r2SCAN+rVV10 run on Ba5In2Sb6 [Pbam] finished: volume per atom = 38.0 A^3/atom